Crystal & Functional & Remark & Reaction energy with each species adsorbed separately [eV] \\
\hline
the reaction CF4* → CF3* + F* on Ru(0001) & optB88-vdW//rev-vdW-DF2 & not checked against measurements & -0.71 \\